First-principles data

With Stillinger-Weber (force field), we obtain for Hg4S2SeTe (space group I-4, tetragonal) a bulk modulus B of 56 GPa.

With PBEsol, we obtain for RaAg2Cl6 (space group Immm, orthorhombic) a bulk modulus B of 35 GPa.